Task: estimate the optB88-vdW//rev-vdW-DF2 result for the reaction Mo(N(CH3)2)3* → Mo(N(CH3)2)2* + N(CH3)2* on Mo/Si-terminated tetragonal MoSi2(110) (remark: this method puts whole depositions too far uphill).
Answer: reaction energy (each species adsorbed separately) 0.15 eV

Task: estimate the optB88-vdW//rev-vdW-DF2 result for the reaction NH₃* + I* → NH₂* + HI* on the Si/Ti-terminated Ti₅Si₃(0001) surface (remark: not checked against measurements; the program warned about an electronic state).
Answer: reaction energy (each species adsorbed separately) 1.81 eV

Q: What does rev-vdW-DF2 give for the loss of one H atom from adsorbed CH₂CCHCHCHCCH to the Rh(100) surface, leaving CHCCHCHCHCCH* and H* (remark: not checked against measurements)?
A: The reaction energy (each species adsorbed separately) is -0.42 eV.

Task: estimate the r2SCAN+rVV10 result for the reaction OH* + phenol → OPh* + H2O (surface group's replacement) on hydroxylated h-La₂O₃(0001) with 10.0 OH/nm² (periodic surface cell, 1.20 nm²) (remark: not checked against measurements; the product isn't quite the equation's).
Answer: reaction energy (from the separated reactants to the separated products) -0.62 eV, reaction energy (from the separated reactants to the adsorbed products, before desorption) -1.32 eV and desorption energy of the gaseous product 0.71 eV

Task: estimate the rev-vdW-DF2 result for Cl loss from SiHCl₃* to give SiHCl₂* and Cl* on the Si-terminated (101̄2) facet of TaSi₂ already carrying 7.9 Br adatoms per nm² (cell cross-section 1.53 nm^2) (remark: not checked against measurements; the surface itself rearranges; the layer rearranges into a lower form than its reference; the layer rearranges into a higher form than its reference, and a lower one may exist; the layer has a lower arrangement that the search missed; may include a further rebuilding of the surface).
Answer: reaction energy (each species adsorbed separately) 1.16 eV

Task: estimate the optB88-vdW//rev-vdW-DF2 result for Ru(2,3-dimethylbutadiene)(CO)₃* → Ru(CO)₃* + 2,3-dimethylbutadiene* on Ru(101̄5) (dmbd: 2,3-dimethylbutadiene) (remark: this method puts whole depositions too far uphill).
Answer: reaction energy (each species adsorbed separately) -0.98 eV

Task: estimate the rev-vdW-DF2 result for the reaction Ir(C2H4)2(Cp)* → Ir(cyclo[CCHCHCHCH])(C2H4)2* + H* on Ir(100) (remark: this method puts whole depositions too far uphill; an adsorbate's ring lies on the surface, and has nearly left its metal).
Answer: reaction energy (each species adsorbed separately) -3.48 eV

Q: What does r2SCAN+rVV10 give for the etch step (*Si)Ge(OH)3 + H2O(g) + H2O(g) → *SiH + Ge(OH)4(g) + H2O(g) (H2O breaking the last Ge-Si back bond, with a second H2O as the proton's relay; once the site has reacted with 2 H2O) on H-covered Si₀.₅Ge₀.₅(100) surface (2×1, 1 H on each dimer atom) (initial d(Ge-O) = 1.78, 1.79, 1.80 Å and d(Ge-Si) = 2.40 Å at the reacting Ge, 2.40 Å bond broken, cell area 1.22 nm²) (remark: not checked against measurements; may include the relief of strain in an etched pit; one random arrangement of the alloy)?
A: The reaction energy (from the separated reactants to the separated products) is 0.06 eV, the reaction energy (from the separated reactants to the adsorbed products, before desorption) is -0.95 eV and the desorption energy of both gaseous products is 1.01 eV.

Q: What does ωB97M-V//r2SCAN+rVV10 give for the reaction SiH3CH3(g) → SiH2CH3* + H* (dissociative adsorption) at two neighbouring top atoms (bare Si and bare Si) on otherwise H-covered 4H-SiC(0001) (0.98 nm² cell) (remark: not checked against measurements; its electronic state is in doubt)?
A: The reaction energy (from the separated reactants to the product) is -3.42 eV.

Q: What does rev-vdW-DF2//r2SCAN+rVV10 give for the etch step (*Si)GeH(OH)2 + H(g) → *Si• + GeH2(OH)2(g) (H• breaking the last Ge-Si back bond, from the Ge side) on Si(111) surface with each topmost Si atom bonded to one H atom (supercell cross-section 1.15 nm²) (remark: not checked against measurements)?
A: The reaction energy (from the separated reactants to the separated products) is -0.80 eV, the reaction energy (from the separated reactants to the adsorbed products, before desorption) is -1.04 eV and the desorption energy of the gaseous product is 0.24 eV.

Q: What does r2SCAN on r2SCAN+rVV10 geometries give for the reaction Ti-O + HCl → Ti-Cl + H-O of one molecule with one Ti-O bond in SrTiO₃ (amorphous) (lowest value found among bonds of this type) (remark: the same calculation in r2SCAN+rVV10 missed its lab check on reaction energies; a learned potential made the glass; the search is unsure in glasses with a metal; the attacked bond doesn't fully break; includes a lasting rearrangement of the glass)?
A: The reaction energy (from the free gas and the empty glass, negative if favourable) is -1.19 eV.

Q: What does rev-vdW-DF2 give for the dissociation of adsorbed SiH₂F₂ into adsorbed SiH₂F and adsorbed F on the Si-terminated (021) surface of ZrSi₂ (c < a < b setting) (remark: not checked against measurements)?
A: The reaction energy (each species adsorbed separately) is -0.85 eV.

Task: estimate the RPBE//rev-vdW-DF2 result for the loss of one H atom from adsorbed CoH(PF₃)₄ to the Co(0001) surface, leaving Co(PF₃)₄* and H* (remark: this method puts whole depositions too far uphill).
Answer: reaction energy (each species adsorbed separately) 0.84 eV

Task: estimate the rev-vdW-DF2 result for the reaction Cu(iPr-amd)* → Cu* + iPr-amd* on Al/Cu-terminated η2-CuAl(001) (axes b < c < a) (iPr-amd: N,N'-diisopropylacetamidinate) (remark: this method puts whole depositions too far uphill).
Answer: reaction energy (each species adsorbed separately) -0.21 eV

Task: estimate the PBE0-D3(BJ) on r2SCAN+rVV10 geometries result for the reaction Si-Si + H2 → Si-H + H-Si of one molecule with one Si-Si bond in amorphous Si₄₀O₇₀ (SiOₓ, x = 1.75) (reaction at one typical bond 2.35 Å long, with 3 O and 1 Si around the attacked silicon and 3 O and 1 Si around the outgoing one, whose remaining bonds lie 105°, 112° and 116° from the reacting bond) (remark: the same calculation in r2SCAN+rVV10 missed its lab check on reaction energies; the glass is a bond-switching model).
Answer: reaction energy (from the free gas and the empty glass, negative if favourable) 0.10 eV

Q: What does rev-vdW-DF2 give for the reaction HF* → F* + H* on Al-terminated RuAl(100) precovered with 14.9 F per nm² (1.07 nm² cell) (remark: not checked against measurements; the surface itself rearranges; the layer rearranges into a higher form than its reference, and a lower one may exist)?
A: The reaction energy (each species adsorbed separately) is -0.99 eV.